Calculated properties

compound  symmetry  system  theory  result
ZnAl2SnO6  P-3m1  +0.8% biaxial strain in the (0001) plane  rev-vdW-DF2  strain energy 1.333 meV/atom; mean in-plane stress σ$_{∥}$ (positive = tensile) 2.296 GPa
chalcopyrite magnesium silicon phosphide  I$\bar{4}$2d  ε_[110] = +2%, uniaxial  AM05  strain energy 1.737 meV/atom; uniaxial tensile stress (negative in compression) 1.298 GPa